Formula & Method & Remark & B-C bond length in the transition state (breaking bond) [Å] & Rigid-slab imaginary frequency at the first-order saddle point, given as a positive number [cm^-1] & q_ads(TS), net Bader charge [e] & ΔZPE‡ (forward) [eV] \\
\hline
reaction BC* → B* + C* on Si-terminated tetragonal WSi2(112) & rev-vdW-DF2 & the surface itself rearranges & 2.35 & 175 & -2.87 & -0.05 \\